{"compound": "bixbyite indium sesquioxide", "system": "C_O–Zn_In pair, charge +3, on the In site with 6 O at 2.13 to 2.23 Å, atom: Zn with 1 C at 1.91 Å and 3 O at 1.95 to 1.98 Å, part of the defect", "method": "r²SCAN", "Zn Bader charge q (ground state) [e]": 1.14}
{"compound": "hydroxylated wz-ZnO(0001) (5.6 μ-OH nm⁻²)", "system": "surface Zn atom (bonded to 3 O, and to P of the adsorbate; 1.4 Å below the adsorbate-free surface's top heavy atom) beside intact adsorbed PH3, surface coverage 0.92 nm⁻²", "method": "r²SCAN on r²SCAN+rVV10 geometries", "remark": "the slab has an unscreened polarization field; a bond of the surface opens", "ground-state QTAIM charge of Zn [e]": 1.19, "Bader charge on core-ionised Zn, counting the hole's positive charge [e]": 1.75}